Calculations on Sb on N's site in β-Si3N4 (space group P63/m) (charge 0, on the N site with 3 Si at 1.73 to 1.74 Å) with r2SCAN (remark: such values missed their lab check) yield a N 1s XPS binding energy shift from the pristine host (initial-state approximation, one atom 4.7 Å away from the defect center) of 0.48 eV.